DFT results

crystal	space group	system	theory	result
Hf10PdPt	C2/m	with the lattice vectors of Ti10PdPt	HSE06	DOS near EF (about ±0.4 eV) 0.606 states/eV per atom
Mn2Fe2Pt4Ni5	Cm	-	PBEsol	DOS near EF (about ±0.4 eV) 0.955 states/eV per atom; spin polarisation of the electronic states near the Fermi level -12.36 %; highest spin magnetic moment among all atomic sites 3.273 μB
ordered Sn0.5Si0.5C2P4	P-43m	-	r2SCAN+D3(BJ)	DOS near EF (about ±0.4 eV) 0.561 states/eV per atom
SrFeN2	Cmce	+1.5% biaxial strain in the (100) plane	mBEEF	DOS near EF (about ±0.4 eV) 0.594 states/eV per atom
Zr3NbMg2C2	P3m1	P3m1 ordering, 17% unlike pairs	r2SCAN	DOS near EF (about ±0.4 eV) 0.677 states/eV per atom
ZrCoGe	Pnma	-	HSE06	DOS near EF (about ±0.4 eV) 0.457 states/eV per atom
Mo3ReS6Te2	Imm2	+0.75% (010) biaxial strain	rev-vdW-DF2	DOS near EF (about ±0.4 eV) 0.307 states/eV per atom; strain energy 1.247 meV/atom; mean in-plane normal stress in the tension-positive convention 1.414 GPa
HfTiZr2Te8	C2	-	rev-vdW-DF2	DOS near EF (about ±0.4 eV) 0.401 states/eV per atom
ZrMoSn2S8	C2/m	uniaxial strain ε = -1.2% along [100]	PBEsol	DOS near EF (about ±0.4 eV) 0.449 states/eV per atom; strain energy 0.770 meV/atom; stress along the uniaxial loading direction (positive for tension) -0.788 GPa
Hf2ZrNbS8	P3m1	at 8 GPa	rMS-RPBEl	DOS near EF (about ±0.4 eV) 0.229 states/eV per atom
SiTe2	Pa-3	-	r2SCAN+rVV10	DOS near EF (about ±0.4 eV) 0.534 states/eV per atom
Ti2Rh2Co2ZnAl	P-4m2	P-4m2 ordering, 67% unlike pairs	r2SCAN	DOS near EF (about ±0.4 eV) 0.588 states/eV per atom; energy relative to the P-4m2 ordering with 100% unlike pairs 63.88 meV/atom